Simulation summary

Within r2SCAN+SOC, Ba2CaBi2 [Cmc21] is found to have a band gap E_g including spin-orbit coupling (r2SCAN) of 0.83 eV.
SiTeS [P21/c] was studied in r2SCAN+SOC, where its band gap E_g including spin-orbit coupling (r2SCAN) equals 2.14 eV.
Within r2SCAN+SOC, Ca3Zn3Te2O12 [Ia-3d] is found to have a band gap E_g including spin-orbit coupling (r2SCAN) of 3.03 eV.
Within r2SCAN+SOC, BaNiTeO6 [P312] is found to have a band gap E_g including spin-orbit coupling (r2SCAN) of 1.59 eV.
KCaAsS4 [P21/m] was studied in r2SCAN+SOC, where its band gap E_g including spin-orbit coupling (r2SCAN) equals 2.29 eV.
Within r2SCAN+SOC, K4BeBi2 [R-3m] is found to have a band gap E_g including spin-orbit coupling (r2SCAN) of 0.56 eV.
Within r2SCAN+SOC, Ag2AuInBr6 [R3] is found to have a band gap E_g including spin-orbit coupling (r2SCAN) of 1.28 eV.
Within r2SCAN+SOC, Tl3TaSe3S [R3m] is found to have a band gap E_g including spin-orbit coupling (r2SCAN) of 1.94 eV.
Ca2VO4Br [Pbcm] was studied in r2SCAN+SOC, where its band gap E_g including spin-orbit coupling (r2SCAN) equals 3.18 eV.
Within r2SCAN+SOC, C15H10KNO5 [P21] is found to have a band gap E_g including spin-orbit coupling (r2SCAN) of 2.20 eV.
RbSeH [P21/m] was studied in r2SCAN+SOC, where its band gap E_g including spin-orbit coupling (r2SCAN) equals 3.09 eV.
Within r2SCAN+SOC, La2Ti2O5S2 [I4/mmm] is found to have a band gap E_g including spin-orbit coupling (r2SCAN) of 1.19 eV.